First-principles data

r2SCAN-D4/SMD//B3LYP-D4 predicts that the reaction of H₃O⁺(aq) with the SiGe model cluster SiH(GeH₃)₂-OH that hydrolyzes the Si–O bond (1 M etchant, 3 more waters treated explicitly, associative channel) (remark: this method missed its lab check; a structure keeps a stray imaginary mode; probably too high, as the hydronium must stay beside the bond) has a product-complex free energy at 25 °C, referenced to the free reactants of 24.9 kJ mol⁻¹.

r²SCAN gives tungsten in an interstitial position in alpha-quartz GeO₂ (remark: the spin is unsure; a lower state may be missing) a number of unpaired electrons (q = +5) of 1, a number of unpaired electrons (q = +4) of 0.0 and a number of unpaired electrons (q = +2) of 0.0.

RPBE on rescaled rev-vdW-DF2 geometries gives near-surface O out-diffusion in Ru(101̄0) (surface coverage of 10.1 O atoms per nm², 7 per supercell, most weakly adsorbed atom going from its most favorable site no deeper than 2.15 Å to its most favorable surface site, the rest left on the surface) (remark: not checked against measurements; a lower route may have been missed; the saddle leads to a state with another adatom moved; not the effective barrier, as the route passes a lower minimum that would trap the atom) an energy of the saddle point relative to the starting site, without zero-point energy of 0.31 eV.

DD-r2SCAN gives a substitutional palladium impurity at the magnesium site in MgO (spin state with total moment 1 μB for defect charge -1 and 0 μB for defect charge -2) a mass-weighted displacement ΔQ between charge states -1 and -2 of 3.02 amu^½ Å and a maximum atomic displacement between charge states -1 and -2 of 0.24 Å.

PBEsol predicts that the polar Pca2₁ phase of Hf₀.₇₅Zr₀.₂₅O₂ with 3.12 cat.% Si (fully relaxed, single Hf₂₃Zr₈SiO₆₄ SQS) (remark: not checked against measurements) has an a-axis lattice constant of 5.249 Å, a unit-cell edge b of 5.010 Å and a c lattice parameter of 5.037 Å.

LAK on r2SCAN geometries gives an O atom (bonded to 1 In and 2 Ga; 2.63 Å from the defect) at interstitial H (charge -1; as H on metal; nearest metals Zn at 1.6 Å, In at 1.9 Å, Ga at 2.5 Å, Ga at 3.0 Å and Ga at 3.4 Å) in amorphous In-Ga-Zn-O (In:Ga:Zn = 1:1:2) (remark: such values missed their lab check; a learned potential made the glass; usually not the lowest form at this charge; includes a lasting rearrangement of the glass) a ¹⁷O NMR quadrupolar coupling parameter C_Q of 5.78 MHz.

HSE06 gives a pair made of a substitutional germanium impurity at the silicon site and a substitutional gallium impurity at the silicon site in α-quartz SiO₂ (P3₂21) (charge +1, spin 1, about C1 symmetry, nucleus: Ge with 4 O at 1.70 to 1.83 Å, part of the defect, 1.83 Å from the atom with the most spin) (remark: the isotropic part lacks core polarization) a principal HFCC A(⁷³Ge), smallest in magnitude of 7.44 MHz, an intermediate-magnitude principal value of the ⁷³Ge hyperfine tensor of 7.69 MHz and a principal component of A(⁷³Ge) with the largest absolute value of 8.15 MHz.

r2SCAN+rVV10 gives tetragonal (P42/nmc) Hf0.5Zr0.5O2 with Ga on 6.25% of the cation sites and P on 6.25% of the cation sites (stress-free, one quasi-random Hf14Zr14Ga2P2O64 cell) (remark: this method missed its lab check; the tetragonal cell is distorted, and is tetragonal only on average) a relative energy (polar Pca2_1 phase = 0) of -90.4 meV per formula unit.

r2SCAN-D4/SMD//B3LYP-D4 gives Si–Si bond rupture in aqueous medium with F⁻ as the etching species (silicon represented by the cluster Si(SiH₃)F₂–SiH₃) (1 M etchant, 2 more waters treated explicitly, associative channel) (remark: this method missed its lab check) a product-complex free energy at 25 °C, referenced to the free reactants of -135.4 kJ mol⁻¹.

transition-state theory on r2SCAN+rVV10 gives a single Au adatom on Cu(100) under 1.5% of biaxial compression (remark: not checked against measurements) an adatom hop rate per path along the easy diffusion direction at 25 °C of 500 s⁻¹, an adatom hop rate per path along the easy diffusion direction at 100 °C of 42000 s⁻¹, an adatom hop rate per path along the easy diffusion direction at 250 °C of 6.7e+06 s⁻¹ and an adatom hop rate per path along the easy diffusion direction at 400 °C of 1.1e+08 s⁻¹.

harmonic transition-state theory on rev-vdW-DF2 predicts that the CH₃N(C)CH₂CN(CH)CH₃* fragmentation step giving CH₃N(C)CH₂CNCH₃* + CH* on an Co(0001) slab (remark: this method missed its lab check on barriers) has a log₁₀ of the forward rate constant kf (s⁻¹) at 200 °C of 7.9, a log₁₀ of the forward rate constant kf (s⁻¹) at 300 °C of 8.9, a log₁₀ of the forward rate constant kf (s⁻¹) at 400 °C of 9.5 and a log10 kb (s⁻¹ per site, unit coverages) at 300 °C of 0.4.

harmonic transition-state theory on RPBE//rev-vdW-DF2 gives the reaction Ir(hfac)(CO)2* → Ir(CF3C(O)CC(CF3)O)(CO)2* + H* on Ir(111) precovered with 7.4 Si per nm² (1.61 nm² cell, hfac: hexafluoroacetylacetonate) (remark: the surface itself rearranges; may be too fast, as any rise to the separated fragments isn't counted) a log₁₀ of the forward rate constant kf (s⁻¹) at 200 °C of -4.2, a log₁₀ of the forward rate constant kf (s⁻¹) at 300 °C of -1.0, a log₁₀ of the forward rate constant kf (s⁻¹) at 400 °C of 1.2 and a reactive sticking coefficient at 300 °C (log10) of -10.2.

B2GP-PLYP-D3(BJ)//ωB97X-D3(BJ) gives the gas-phase dissociative electron attachment e⁻ + BCl2(hfac) → BCl(hfac)⁻ + Cl (hfac: hexafluoroacetylacetonato) (remark: not checked against measurements) a thermochemical threshold Eth(0 K) of 0.44 eV.

PBEsol on r2SCAN geometries gives an Rh atom inserted into amorphous Sc₂O₃ (q = -1, midgap Fermi level, mean over the most stable site in each supercell) (remark: not checked against measurements; a learned potential made the glass; the glass settled further in some cells) an incorporation energy with respect to bulk Rh of 3.06 eV and a solution energy (atomic Rh reference) of -3.61 eV.

RPBE on r2SCAN geometries gives Co impurity in RhSi (Pnma) (Δμi ≤ 0 and vacancy E_f ≥ 0 as the only bounds on the rich limits, no limits from other compounds) (remark: not checked against measurements) an activation energy for interstitial diffusion at equilibrium under Rh-rich conditions, referenced to the most stable site of 2.37 eV and an activation energy for interstitial diffusion at equilibrium under Si-rich conditions, referenced to the most stable site of 3.95 eV.

r2SCAN + harmonic transition-state theory predicts that diffusion of interstitial phosphorus in Mo₃Si (Pm3̄n) (exposed to P2 at 1 bar, extrapolated from infinite dilution, ignoring compound formation) (remark: not checked against measurements) has a log₁₀ of the permeability Φ (atoms m⁻¹ s⁻¹) at 100 °C of -45.1, a log₁₀ of the permeability Φ (atoms m⁻¹ s⁻¹) at 400 °C of -17.2 and a log₁₀ of the permeability Φ (atoms m⁻¹ s⁻¹) at 800 °C of -4.3.

LAK on r2SCAN geometries predicts that Zn₂SnO₄ (P₄₁₂₂), with 6.25% of Zn replaced by W (1.5 × 10^21 cm^-3) (ordered neutral dopants, site CN = 6 (O neighbors), undoped-host lattice (r2SCAN), site sym. 2, w/o SOC) (remark: not checked against measurements; one dopant per cell can't show mixed charge states) has a free electrons per dopant of 1.

r2SCAN+rVV10 on rev-vdW-DF2 geometries predicts that an ordered monolayer of the phosphonic acid C11H23O3P (R-PO(OH)2 → RPO3H* + ½ H2, R = undec-10-enyl) on bare (111)-oriented nickel surface (grafting density 3.85 molecules/nm², 1 per simulation cell) (remark: not checked against measurements; uncertain by about 0.2 μB) has a m_spin(coated FM slab) − m_spin(uncoated FM slab) of 0.2 μB per molecule.

TASK gives an interstitial H atom near the interface of a SiO₂ layer on Si(001) (depth 0.5 Å in Si (interface 1), bonded to 1 O in charge state +1 and to 1 Si in charge state -1) (remark: one site in one model; its depth differs with its charge; the same calculation in HSE06 missed its lab check) a (+1/0) charge transition level above the Si VBM of 0.32 eV and a (0/-1) charge transition level above the Si VBM of 0.68 eV.

RPBE//r2SCAN+rVV10 predicts that the reaction NH3 → NH2* + H* (dissociative adsorption) on bare Rh(111) facet (0.99 nm² supercell) (remark: not checked against measurements; its electronic state is in doubt; r2SCAN+rVV10's magnetism here may be an artefact) has an E_ads before reaction (negative = bound) of -0.58 eV and a reaction energy relative to the separated reactants of -0.23 eV.

r²SCAN predicts that an In atom (neighbours O at 2.06, 2.16, 2.19 and 2.25 Å; H at 1.76 Å; nearest metal Zn at 3.12 Å; 1.76 Å from the defect) at interstitial H (charge -1; as H on metal; nearest metals In at 1.8 Å, In at 2.8 Å, Zn at 2.9 Å, Ga at 3.2 Å and In at 3.2 Å) in amorphous In-Ga-Zn-O (In:Ga:Zn = 10:1:1) (remark: such values missed their lab check, which had only other elements; a learned potential made the glass; usually not the lowest form at this charge; includes a lasting rearrangement of the glass) has a quadrupole coupling constant C_Q of ¹¹⁵In of -278 MHz and a quadrupolar asymmetry parameter ηQ of 0.46.

r2SCAN on r2SCAN+rVV10 geometries gives a Fe atom (in C4FeO4; bonded to 4 C, and to O of the surface) of the adsorbed product of the step Fe(CO)5 → Fe(CO)4* + CO on hydroxylated m-HfO₂(1̄11) slab with 2.3 singly coordinated and 2.3 bridge-bonded OH groups per nm² of surface (coverage = 0.76/nm2) (remark: the product may have lower forms; less sure, as electrons probably drifted into a level that the hole pulls down) a net Bader charge of the core-ionized iron atom, core-hole charge included of 0.78 e and a change in adsorbate Bader electron population from the ground state to the core-hole state (overestimates electron transfer) of 0.22.

r²SCAN gives diffusion of interstitial boron in Ta₄N₅ (I4/m) (highest saddle for diffusion along [001], B coordinated by 1 N, host N off lattice sites) (remark: rough, from a coarse k-mesh) a relaxation volume of 14.1 Å^3.

HSE06 on r2SCAN geometries predicts that an In atom (bonded to 5 O at 2.04 to 2.34 Å) in amorphous InZnO_x (In/Zn = 1/1) (melt-quench model no. 7, without defects) (remark: such values missed their lab check, which had only other elements; a learned potential made the glass) has a quadrupole coupling constant C_Q of ¹¹⁵In of -369 MHz.